{"formula": "AcGaSi (actinium gallium silicide)", "sg": "P-6m2", "case": "(11-22) surface", "xc": "DFT-r2SCAN", "workfunction [eV]": 3.3}
{"formula": "CsTa2CP2", "sg": "P4/mmm", "case": "(001) surface", "xc": "DFT-PBE", "workfunction [eV]": 1.8}
{"formula": "AcRuSi (actinium ruthenium silicide)", "sg": "P4/nmm", "case": "(001) surface", "xc": "DFT-r2SCAN", "workfunction [eV]": 2.3}
{"formula": "CrB-type ThRh", "case": "(111) surface", "xc": "r²SCAN+rVV10", "workfunction [eV]": 3.5}
{"formula": "intermetallic YbPt", "sg": "Pm-3m", "case": "(110) surface", "xc": "r²SCAN+rVV10", "workfunction [eV]": 3.2}
{"formula": "Li2Ba2Ge3 (lithium barium germanide)", "sg": "Cmcm", "case": "(110) surface", "xc": "DFT-PBE", "workfunction [eV]": 2.5}
{"formula": "RaNiSi (radium nickel silicide)", "sg": "Pnma", "case": "(100) surface, nonmagnetic calculation", "xc": "DFT-r2SCAN", "workfunction [eV]": 3.3}
{"formula": "BaAcTe2 (barium actinium telluride)", "sg": "R-3m", "case": "(10-17) surface", "xc": "DFT-r2SCAN", "workfunction [eV]": 2.5}
{"formula": "intermetallic Rb2Pt3Tl5", "sg": "R-3m", "case": "(0001) surface", "xc": "DFT-r2SCAN", "workfunction [eV]": 1.2}
{"formula": "CrB-type ThRu", "case": "(010) surface", "xc": "r²SCAN+rVV10", "workfunction [eV]": 3.2}
{"formula": "AcGaGe (actinium gallium germanide)", "sg": "P-6m2", "case": "(11-22) surface", "xc": "DFT-r2SCAN", "workfunction [eV]": 3.3}
{"formula": "NaCaPd2P2 (sodium calcium palladium phosphide)", "sg": "Pmc21", "case": "(100) surface", "xc": "DFT-r2SCAN", "workfunction [eV]": 1.6}
{"formula": "RbLa2H2S2", "sg": "P-3m1", "case": "(01-15) surface", "xc": "DFT-r2SCAN", "workfunction [eV]": 2.4}
{"formula": "ScPo", "sg": "P63/mmc", "case": "(11-20) surface", "xc": "r²SCAN+rVV10", "workfunction [eV]": 3.4}
{"formula": "BaYb4Si5 (barium ytterbium silicide)", "sg": "Cmcm", "case": "(010) surface", "xc": "r²SCAN+rVV10", "workfunction [eV]": 2.5}
{"formula": "Sc3CO2", "sg": "I4/mmm", "case": "(001) surface", "xc": "DFT-r2SCAN", "workfunction [eV]": 1.2}